Simulation summary

[r2SCAN on HSE06 geometries] hexagonal La2O3 [P-3m1], Ge on La's site next to a vacancy of O, charge 0, spin 1/2, on the O site with 4 La at a mean 2.39 Å, about Cs symmetry, nucleus: La with 7 O at 2.40 to 2.74 Å, 5.59 Å from the atom with the most spin (remark: this charge is never the stable one; the isotropic part lacks core polarization): ¹³⁹La isotropic hyperfine coupling constant = 11.9 MHz, b(¹³⁹La) (A∥ = a_iso + 2b) = 1.20 MHz